First-principles data

| formula | system | theory | remark | mole fraction (at the temperature where the vapor pressure is 1 Torr) |
|---|---|---|---|---|
| gaseous Hg2I4 in the saturated vapor over solid HgI2 | layered P42/nmc structure, 8 f.u. per primitive cell | rev-vdW-DF2 | this method missed its lab check on differences between like compounds; melting and decomposition are ignored; this functional's sublimation energies depend on the pseudopotentials | 2.2e-05 |
| gaseous Y2(OtBu)2(C5H5)4 in the saturated vapor over solid Y2(OtBu)2(C5H5)4 | P21/c molecular solid, 2 f.u. in each primitive cell, hypothetical packing borrowed from the analogous erbium compound | r²SCAN-D4//rev-vdW-DF2 | the same calculation in rev-vdW-DF2 missed its lab check on differences between like compounds; melting and decomposition are ignored; this method overstates metal-organics' vapor pressures, on average over tenfold; a very soft mode may overstate the entropy and pressure | 0.34 |